tungsten thiotetrabromide [P-1], under an applied pressure of 2 GPa
functional: DFT-LDA
conduction-band effective mass: 2.10 m_0

C13H16Ru [P212121], under an applied pressure of 4 GPa
functional: rVV10
conduction-band effective mass: 3.60 m_0